Computed values

Compound	Case	Method	Remark	TS Ir···C distance (bond cleavage) [angstrom]	ν‡ (magnitude of the imaginary frequency, fixed slab) [cm⁻¹]	Q$_{ads}$^TS (Bader, net) [e]	Change in forward activation energy on including zero-point energy [eV]
reaction Ir(cyclo[CCH2CH2CHCHCH2CH2CH])(EtCp)* → Ir(EtCp)* + cyclo[CCH2CH2CHCHCH2CH2CH]* on Si-terminated IrSi(011) (axes b < a < c)	-	rev-vdW-DF2	the barrier may be far too high, as the path may not begin at the reactant's lowest pose	2.63	170	-1.47	-0.12
reaction Ir(C2H4)(acac)* → Ir(acac)* + C2H4* on Ir(100)	acac: acetylacetonate	rev-vdW-DF2	-	2.36	92	-0.40	-0.08